First-principles data

Within r2SCAN+rVV10, AlMe2(OiPr) adsorbed on bare In0.5Ga0.5As(110) (coverage 0.51 per nm², intact) (remark: the alloy is an ordered stand-in) is found to have a length of the shortest adsorbate-to-surface Al-As bond of 2.58 Å, a length of the shortest adsorbate-to-surface O-Ga bond of 2.02 Å, a largest change in Al–O bond distance upon adsorption of 0.152 Å, a largest change in C–O bond distance upon adsorption of 0.058 Å and a largest change in Al–C bond distance upon adsorption of 0.047 Å.